Simulation summary

## intermetallic Ta3Ru2Al [P4/mmm]
HSEsol results
DOS near E_F (about ±0.4 eV): 0.462 states/eV per atom

## TaSe3 [P21/m]
TM results
DOS near E_F (about ±0.4 eV): 0.189 states/eV per atom

## intermetallic RhSn2 [I4/mcm], point defect Zr_{Rh}, 1 in every 8 substituted
DFT-HSE06 results
DOS near E_F (about ±0.4 eV): 0.336 states/eV per atom

## ZrNi2Si2 (zirconium nickel silicide) [I4/mmm], point defect Al_{Ni}, 1 in every 10 substituted
mBEEF results
DOS near E_F (about ±0.4 eV): 0.449 states/eV per atom

## potassium hexafluoroiridate(IV) [P-3m1], point defect Sr_{K}, 1 in every 6 substituted
DFT-PBEsol results
DOS near E_F (about ±0.4 eV): 0.626 states/eV per atom
spin polarization P close to the Fermi level: -39.32 %
net spin magnetisation per cell: 2 Bohr magnetons
maximum local spin moment: 0.377 Bohr magnetons

## intermetallic Ca5In [P4/mmm], point defect Ag_{In}, 1 in every 4 substituted
DFT-r2SCAN results
DOS near E_F (about ±0.4 eV): 0.906 states/eV per atom

## Sc15RuN16 [Im-3m]
DFT (LDA) results
DOS near E_F (about ±0.4 eV): 0.226 states/eV per atom

## A15 AuZr3, point defect In_{Au}, 1 in every 8 substituted
DFT-PBEsol results
DOS near E_F (about ±0.4 eV): 0.989 states/eV per atom

## intermetallic MgPtCuIn [F-43m], point defect Pd_{Cu}, 1 in every 8 substituted
DFT-HSE06 results
DOS near E_F (about ±0.4 eV): 0.268 states/eV per atom

## intermetallic Ti3TaMo8 [Immm], point defect Cr_{Mo} (next to 9 Mo, 2 Ta and 3 Ti), 1 in every 24 substituted
DFT-r2SCAN results
DOS near E_F (about ±0.4 eV): 0.750 states/eV per atom

## LaAu6Si2 (lanthanum gold silicide) [P4/mmm], point defect Ge_{Si}, 1 in every 8 substituted
r2SCAN+rVV10 results
DOS near E_F (about ±0.4 eV): 0.332 states/eV per atom

## intermetallic Pd4CuIn [C2/m], neutral point defect Vac_{Pd} (next to 3 Cu, 2 In and 7 Pd), 36-atom host supercell
HISS results
DOS near E_F (about ±0.4 eV): 0.246 states/eV per atom